First-principles data

Formula; Symmetry; Case; Method; Remark; Result
AuCu4Ag2In2; No. 12; -; hybrid DFT (HSE06); -; DOS within ~0.2 eV of E_F 0.233 states/eV per atom
C8H18N2Te4; No. 12; (100) biaxial strain, ε = -1.5%; HSE06+D3(BJ); -; "calculated lowest direct bandgap 1.865 eV; direction-averaged hole mass m_h (harmonic mean) 0.967 m_e"
A15 Cr3Rh; Pm-3n; -; DFT (PBEsol); -; DOS within ~0.2 eV of E_F 1.583 states/eV per atom
TiSTe; No. 24; -; DFT (PBEsol); doubtful: the gap is so narrow that the bands may be inverted; m_e* 1.30 m_e
TbPtC2; No. 38; under uniaxial strain of -1% in the [100] direction; DFT (PBEsol); -; "average Fermi velocity 0.702 10⁵ m/s; spin polarization ratio near the Fermi energy -90.07 %; max. atomic spin moment m_s 5.739 Bohr magnetons; E_strain 0.546 meV atom⁻¹; axial stress under uniaxial loading (tensile positive) -1.532 GPa"
BaSn3S4; No. 65; lattice fixed to that of BaPb3S4; rMGGAC; -; calculated band-gap energy 0.49 eV
Ru3NiAl4; No. 65; under uniaxial strain of -0.8% in the [001] direction; MACE-MPA-0 (machine-learned potential); -; volume per atom 13.3 A^3/atom
BaAgSbO4; No. 112; -; DFT (LDA); -; calculated lowest direct bandgap 1.444 eV